{"compound": "tetragonal rutile tin(IV) oxide", "system": "Mo atom occupying a Sn lattice site (Mo_{Sn}), charge +2, atom: Sn with 6 O at 2.02 to 2.18 Å, 3.2 Å from the defect", "method": "r2SCAN ΔSCF", "remark": "such values missed their lab check, which had only other elements", "E_B(Sn 3d) − E_B(Sn 3d, perfect crystal) [eV]": 0.98, "initial-state Sn 3d binding-energy shift with respect to the pristine crystal [eV]": 1.07, "final-state contribution to the Sn 3d core-level shift relative to the perfect crystal [eV]": -0.09}